Simulation summary

| formula | system | theory | remark | highest occupied energy level vs. that of the ferroelectric Pca2_1 film, aligned on the anions [eV] | conduction-band offset relative to the polar Pca21 film (anion-aligned) [eV] |
|---|---|---|---|---|---|
| antipolar orthorhombic (Pbca) ZrO2 with Er on 6.25% of the cation sites and compensating vacancies on 1.56% of the O sites | clamped to the polar phase's (001) plane at -2% biaxial strain, in its own lowest orientation, one quasi-random Zr30Er2O63 cell | HSE06 on r2SCAN+rVV10 geometries | not checked against measurements; 4f levels left out | -0.16 | -0.06 |
| t-phase Hf0.5Zr0.5O2 (P42/nmc) with 6.25% Er (cation-site basis) and 1.56% compensating O vacancies (O-site basis) | Hf15Zr15Er2O63 SQS supercell, one configuration, matched to the polar phase's (111) plane at 0% biaxial strain, own lowest-energy orientation | HSE06 on r2SCAN+rVV10 geometries | not checked against measurements; 4f levels left out | -0.11 | 0.79 |
| gadolinium-doped Hf0.5Zr0.5O2, monoclinic P21/c polymorph, 12.5% cation-site substitution, 3.12% of O sites vacant as compensation | Hf14Zr14Gd4O62 SQS supercell, one configuration, matched to the polar phase's (001) plane at 0% biaxial strain, own lowest-energy orientation | HSE06 on r2SCAN+rVV10 geometries | not checked against measurements; 4f levels left out | -0.05 | -0.13 |
| antipolar orthorhombic Pbca HfO2 with cation fractions of 6.25% lanthanum and 6.25% tantalum | Hf28La2Ta2O64 SQS supercell, one configuration, matched to the polar phase's (001) plane at 0% biaxial strain, own lowest-energy orientation | HSE06 on r2SCAN+rVV10 geometries | not checked against measurements | -0.02 | -0.09 |
| antipolar o-phase of Hf0.5Zr0.5O2 with space group P 2_1/b 2_1/c 2_1/a (Pbca) | Hf16Zr16O64 SQS supercell, one configuration, matched to the polar phase's (011) plane at 0% biaxial strain, own lowest-energy orientation | HSE06 on r2SCAN+rVV10 geometries | not checked against measurements | -0.12 | -0.19 |
| polar orthorhombic ZrO2 (space group 29) with cation-site Ca at 6.25% and compensating O vacancies on 3.12% of the O sublattice | Zr30Ca2O62 SQS supercell, one configuration, matched to the polar phase's (001) plane at +2% biaxial strain, own lowest-energy orientation | HSE06 on r2SCAN+rVV10 geometries | not checked against measurements; the polar phase is strongly distorted | -0.02 | -0.06 |
| gallium-doped ZrO2, monoclinic P21/c polymorph, 6.25% cation-site substitution, 1.56% of O sites vacant as compensation | Zr30Ga2O63 SQS supercell, one configuration, matched to the polar phase's (001) plane at +2% biaxial strain, own lowest-energy orientation | HSE06 on r2SCAN+rVV10 geometries | not checked against measurements | 0.04 | 0.27 |
| nitrogen-doped ZrO2, monoclinic P21/c polymorph, 3.12% anion-site substitution, 1.56% of O sites vacant as compensation | Zr32O61N2 cell, energetically most favorable orientation of this phase when held to the polar phase's (111) plane at -2% equibiaxial strain | HSE06 on r2SCAN+rVV10 geometries | not checked against measurements; the monoclinic phase is strongly distorted | 0.17 | 0.06 |
| magnesium-doped Hf0.5Zr0.5O2, monoclinic P21/c polymorph, 6.25% cation-site substitution, 3.12% of O sites vacant as compensation | Hf15Zr15Mg2O62 SQS supercell, one configuration, matched to the polar phase's (001) plane at -2% biaxial strain, own lowest-energy orientation | HSE06 on r2SCAN+rVV10 geometries | not checked against measurements | -0.13 | -0.15 |
| ZrO2 + 6.25 at.% In (cation basis), orthorhombic Pbca, antipolar, with 1.56% of O sites empty to balance the dopant charge | Zr30In2O63 SQS supercell, one configuration, matched to the polar phase's (111) plane at +2% biaxial strain, own lowest-energy orientation | HSE06 on r2SCAN+rVV10 geometries | not checked against measurements | -0.05 | -0.05 |
| t-phase HfO2 (P42/nmc) with 12.5% Al (cation-site basis) and 3.12% compensating O vacancies (O-site basis) | Hf28Al4O62 SQS supercell, one configuration, matched to the polar phase's (001) plane at +2% biaxial strain, own lowest-energy orientation | HSE06 on r2SCAN+rVV10 geometries | not checked against measurements; a more distorted form of the stress-free polar phase is lower; the tetragonal cell is distorted, and is tetragonal only on average | -0.09 | 0.28 |